DFT results

* ordered TiW0.5Mo0.5Se4 (Imm2), substitutional Pb on the Ti site (Pb_Ti), 1 in 4: r2SCAN+rVV10 (remark: doubtful: it includes the strain energy of another functional's geometry) substitution energy E_sub 4.84 eV
* Ag2Pd9Fe (P4/mmm), substitutional In on the Ag site (In_Ag), 1 in 4: PBEsol substitution energy E_sub -1.68 eV
* Ni6Ti5Mg (C2/m), substitutional Nb on the Ti site (Nb_Ti) (site 2 of 3), 1 in 10: optB86b-vdW (remark: doubtful: it includes the strain energy of another functional's geometry) substitution energy E_sub 0.40 eV
* CaRb2Br4 (C2/m), substitutional Te on the Br site (Te_Br) (next to 2 Ca), 1 in 20: PBEsol substitution energy E_sub 3.12 eV
* Ca2BN2F (Pnma), substitutional Ni on the B site (Ni_B), 1 in 8: PBEsol substitution energy E_sub 4.81 eV
* hexagonal gallium nitride, substitutional Sb on the Ga site (Sb_Ga), 1 in 18: SCAN+rVV10 (remark: doubtful: it includes the strain energy of another functional's geometry) substitution energy E_sub 4.84 eV
* AuAcAsH (P3m1), substitutional Pb on the Au site (Pb_Au), 1 in 8: r2SCAN+rVV10 (remark: doubtful) substitution energy E_sub 2.54 eV
* AlIn3Sc2N6 (Pmm2), substitutional P on the N site (P_N) (site 4 of 6), 1 in 12: PBEsol substitution energy E_sub 2.67 eV
* ordered In0.125Ga0.5Al0.375N (Cm), substitutional B on the Al site (B_Al) (site 3 of 3), 1 in 9: r²SCAN substitution energy E_sub 2.66 eV
* ordered In0.75Al0.25As0.5Sb0.5 (R3m), substitutional Sn on the In site (Sn_In) (next to 1 As and 3 Sb), 1 in 12: r²SCAN (remark: doubtful) substitution energy E_sub 0.87 eV
* gamma-TaNO, substitutional Re on the Ta site (Re_Ta) (next to 3 N and 3 O), 1 in 12: r2SCAN+rVV10 (remark: doubtful: it includes the strain energy of another functional's geometry) substitution energy E_sub 5.57 eV
* 4Hb-TaSe2 (P63/mmc), Cu substituting for Ta (site 2 of 2), 1 in 12: HSE06+D3(BJ) substitution energy E_sub 4.00 eV
* zinc silicate phase II, substitutional Sc on the Zn site (Sc_Zn), 1 in 8: PBEsol substitution energy E_sub -2.72 eV
* platinum ditelluride (P-3m1), substitutional Co on the Pt site (Co_Pt), 1 in 9: HSE06 substitution energy E_sub 0.61 eV
* Ca2SrTe3 (P-3m1), substitutional I on the Te site (I_Te) (next to 3 Ca and 3 Sr), 1 in 12: SevenNet-0 (machine-learned potential) substitution energy E_sub -0.25 eV
* Al2AgCo (P-3m1), substitutional In on the Al site (In_Al), 1 in 18: MACE-MPA-0 (machine-learned potential) substitution energy E_sub 1.01 eV
* Al2Ga4N5P (R3), substitutional O on the N site (O_N) (site 3 of 3), 1 in 10: HSE06 (remark: doubtful: it includes the strain energy of another functional's geometry) substitution energy E_sub -0.65 eV
* hexagonal mercuric oxide, substitutional Pd on the Hg site (Pd_Hg), 1 in 12: r²SCAN (remark: doubtful: it includes the strain energy of another functional's geometry) substitution energy E_sub 1.04 eV
* Sn2HgSe3 (C2/c), Te substituting for Se (4-fold site), 1 in 12: HSE06 (remark: doubtful: it includes the strain energy of another functional's geometry) substitution energy E_sub 0.28 eV
* Fe6Co3Pt4Ni3 (Cmmm), Ga substituting for Co (next to 8 Fe and 4 Pt), 1 in 6: PBEsol substitution energy E_sub -0.83 eV
* ordered Zr0.75Ti0.25Sb0.5As0.5 (P3m1), substitutional Hf on the Zr site (Hf_Zr) (site 2 of 3), 1 in 12: PBEsol substitution energy E_sub 0.39 eV
* CaOF (C2/m), substitutional P on the O site (P_O), 1 in 8: HSE06 substitution energy E_sub 3.41 eV
* zirconium germanate (I4_1/a), substitutional Ag on the Ge site (Ag_Ge), 1 in 4: MS2 (remark: doubtful: it includes the strain energy of another functional's geometry) substitution energy E_sub 7.03 eV
* ZrIBr2 (Amm2), substitutional Te on the I site (Te_I), 1 in 8: HSE06+D3(BJ) substitution energy E_sub 0.92 eV
* Zr4HfN4 (I4/m), substitutional Bi on the Hf site (Bi_Hf), 1 in 4: r²SCAN substitution energy E_sub 4.95 eV
* In3AgIr2Y3 (P31m), substitutional Zn on the Ir site (Zn_Ir), 1 in 6: r²SCAN substitution energy E_sub 0.45 eV
* neptunium trihydride (P-3m1), substitutional La on the Np site (La_Np), 1 in 12: PBEsol substitution energy E_sub -1.41 eV
* CuMgSb (Cmc2_1), substitutional Sn on the Sb site (Sn_Sb), 1 in 8: r2SCAN+SOC (remark: doubtful: it includes the strain energy of another functional's geometry) substitution energy E_sub 0.31 eV
* cubic double perovskite strontium aluminum niobate, substitutional Co on the Nb site (Co_Nb), 1 in 4: PBEsol substitution energy E_sub 8.50 eV
* In2Pd9Y (P4/mmm), substitutional Ni on the Pd site (Ni_Pd) (site 4 of 4), 1 in 18: r2SCAN+rVV10 (remark: doubtful: it includes the strain energy of another functional's geometry) substitution energy E_sub 0.81 eV
* CsCl-type ruthenium monosilicide, substitutional Na on the Si site (Na_Si), 1 in 16: r²SCAN substitution energy E_sub 1.51 eV
* In7GaAs8 (P2), Sn substituting for As (site 4 of 4), 1 in 16: optB86b-vdW (remark: doubtful: it includes the strain energy of another functional's geometry) substitution energy E_sub 1.13 eV